Computed values

HSE06 hybrid DFT run on Y5PdAl4(110) (P4/mmm), 10.0 Å thin film finished: density of states within about 0.2 eV of the Fermi level = 0.472 states/eV per atom
DFT (PBEsol) run on La2Cu2Ga(100) (Immm), 4.3 Å thin film finished: density of states within about 0.2 eV of the Fermi level = 1.132 states/eV per atom
BEEF-vdW run on SrMg2InSn (I4mm), (100) surface, 7.0 Å film finished: density of states within about 0.2 eV of the Fermi level = 0.496 states/eV per atom
optB86b-vdW run on BaNiAuP (P4/nmm) finished: density of states within about 0.2 eV of the Fermi level = 0.648 states/eV per atom